Simulation summary

| formula | space group | method | remark | result |
|---|---|---|---|---|
| film of lithium bromide (110) on BaSiN<sub>2</sub>(010), lattice match 2 | - | r2SCAN+rVV10 | - | work of separation 0.520 J/m²; shortest distance across 2.24 Å; interface dipole 2.63 eV |
| film of iron(110) on cubic copper(I) iodide (110) | - | r2SCAN+rVV10 | this method failed a lab check: work of separation | work of separation 1.48 J/m² |
| film of holmium(0001) on aluminum nitride (0001)B, lattice match 2 | - | r2SCAN+rVV10 | this method failed a lab check: work of separation | work of separation 3.43 J/m² |
| In<sub>2</sub>Rh<sub>2</sub>RuHf | P3m1 | DFT-r2SCAN | - | energy of formation -0.64 eV per atom |
| Fm-3m Ag(100) on P42/mnm ZnF2(110) | - | r2SCAN+rVV10 | - | shortest distance across 2.52 Å; interface dipole -0.774 eV |
| strontium fluoride (111)/KInTe<sub>2</sub>(110) heterojunction | - | r2SCAN+rVV10 with HSE06 band edges | - | valence offset (film less substrate) -5.53 eV; conduction offset (film less substrate) 1.93 eV |
| film of tantalum disulfide (0001) on Ta<sub>2</sub>Ni(110) | - | r2SCAN+rVV10 | - | work of separation 3.09 J/m²; shortest distance across 2.38 Å; contact potential 2.12 eV |
| magnesium fluoride (100)/hexagonal molybdenum ditelluride (0001) heterojunction | - | r2SCAN+rVV10 with HSE06 band edges | - | valence offset (film less substrate) -5.94 eV; conduction offset (film less substrate) 2.48 eV |
| I41/amd BaCu2O2(100) on C2/c SnNb2O6(100) | - | r2SCAN+rVV10 | - | work of separation 0.846 J/m²; shortest distance across 1.87 Å; interface dipole -0.452 eV |
| RuW<sub>6</sub>C<sub>7</sub> | P-6 | DFT-r2SCAN | - | bulk modulus 396 GPa |
| P63mc GaN(10-10) on Pnnm FeP2(010) | - | r2SCAN+rVV10 | - | work of separation 1.36 J/m²; shortest distance across 1.76 Å; interface dipole -1.19 eV |
| calcium tungstate (001)/tantalum oxynitride (100) heterojunction | - | r2SCAN+rVV10 with HSE06 band edges | - | valence offset (film less substrate) -2.27 eV; conduction offset (film less substrate) 0.236 eV |
| P-3m1 MgCl2(0001) on C2/m As2Te3(001), fit 2 | - | r2SCAN+rVV10 | - | work of separation 0.180 J/m²; shortest distance across 3.51 Å; interface dipole -0.106 eV |
| In<sub>2</sub>AsP(110) with a C<sub>49</sub>-TiSi<sub>2</sub> overlayer | - | r2SCAN with HSE06 band edges | this method failed a lab check: a barrier's change between two contacts on one III–V crystal; this method failed a lab check: a barrier's change between two nitrides or other such compounds on Si or Ge | electron barrier 0.00127 eV; hole barrier 0.750 eV |
| Fm-3m BaO(100) on Immm CsO(011), fit 2 | - | r2SCAN+rVV10 with HSE06 band edges | - | valence offset (film less substrate) -1.27 eV; conduction offset (film less substrate) -1.27 eV |
| F-43m BN(110) on P63/mmc GaS(0001) | - | r2SCAN+rVV10 with HSE06 band edges | - | valence offset (film less substrate) -1.84 eV; conduction offset (film less substrate) 1.67 eV |
| OsWTi<sub>5</sub>B<sub>6</sub> | C2/m | DFT-r2SCAN | - | density 8.17 g/cm³; energy above competing phases 31 meV/atom; cohesive energy 6.79 eV/atom; states at Fermi level 0.32 per eV per atom |
| IGZO(11-20)/aluminum phosphide (110) heterojunction | - | r2SCAN+rVV10 with HSE06 band edges | - | valence offset (film less substrate) -1.54 eV; conduction offset (film less substrate) -0.819 eV |
| junction between Ga<sub>0.5625</sub>In<sub>0.4375</sub>P and zinc selenide on GaAs(110) | - | HSE06 + SOC | - | hole barrier from the first layer into the second 0.466 eV; theoretical first layer's gap 1.94 eV; theoretical second layer's gap 2.32 eV |
| R-3m HgIn(11-20) on F-43m BAs(110) | - | r2SCAN+rVV10 with HSE06 band edges | this method failed a lab check: a barrier's change between two metals on one substrate | electron barrier 1.56 eV; hole barrier 0.193 eV |
| magnesium chloride (0001)/cubic zirconia(111) heterojunction, lattice match 2 | - | r2SCAN+rVV10 with HSE06 band edges | - | valence offset (film less substrate) -1.15 eV; conduction offset (film less substrate) 0.853 eV |
| film of cubic cadmium selenide (110) on BaPdS<sub>2</sub>(110) | - | r2SCAN+rVV10 | - | work of separation 0.566 J/m²; shortest distance across 2.60 Å; interface dipole 1.87 eV |
| film of platinum(110) on magnesium aluminate (110) | - | r2SCAN+rVV10 | - | shortest distance across 2.01 Å; interface dipole 0.482 eV |
| F-43m GaAs(110) on I-42d ZnGeAs2(110) | - | r2SCAN+rVV10 | - | work of separation 1.68 J/m²; shortest distance across 2.41 Å; interface dipole -0.0806 eV |